formula & symmetry & functional & result \\
\hline
rhombohedral TlDySe2 & R-3m & r²SCAN and r²SCAN+rVV10 & high-frequency relative permittivity 7.47; vibrational part of the static dielectric constant 13.5; refractive index 2.73; linear birefringence 0.125; normal-incidence reflectivity from ε∞ 0.216; αe 18.5 Å³ per formula unit \\
C6H15NO8 & P21 & HSE06 & high-frequency relative permittivity 2.34; refractive index 1.53; linear birefringence 0.074; normal-incidence reflectivity from ε∞ 0.044; αe 17.5 Å³ per formula unit \\
Ba2La2ZnW2O12 & R-3 & r2SCAN & high-frequency relative permittivity 4.59; vibrational part of the static dielectric constant 22.1; refractive index 2.14; linear birefringence 0.117; normal-incidence reflectivity from ε∞ 0.132; αe 33.5 Å³ per formula unit \\
rhombohedral Ag3Bi3TiSe8 & R-3m & r²SCAN and r²SCAN+rVV10 & high-frequency relative permittivity 21.4; refractive index 4.63; linear birefringence 1.347; normal-incidence reflectivity from ε∞ 0.416; αe 78.5 Å³ per formula unit; max. polar LO freq. 213 cm^-1 \\
Sr3CoN3 & P63/m & r²SCAN+U and HSE06 & high-frequency relative permittivity 6.25; vibrational part of the static dielectric constant 7.56; refractive index 2.50; linear birefringence 0.529; normal-incidence reflectivity from ε∞ 0.184; αe 20.2 Å³ per formula unit \\
triclinic GaPOSe3 & P1 & r2SCAN & high-frequency relative permittivity 5.29; vibrational part of the static dielectric constant 2.74; refractive index 2.30; linear birefringence 0.322; normal-incidence reflectivity from ε∞ 0.155; αe 20.5 Å³ per formula unit \\
orthorhombic WMoO6 & Amm2 & r2SCAN & high-frequency relative permittivity 5.11; vibrational part of the static dielectric constant 60.5; refractive index 2.26; linear birefringence 0.429; normal-incidence reflectivity from ε∞ 0.149; αe 15.6 Å³ per formula unit \\
monoclinic BaW2O6 & C2/m & r²SCAN+U and HSE06 & high-frequency relative permittivity 4.20; vibrational part of the static dielectric constant 9.33; refractive index 2.05; linear birefringence 0.484; normal-incidence reflectivity from ε∞ 0.118; αe 17.4 Å³ per formula unit \\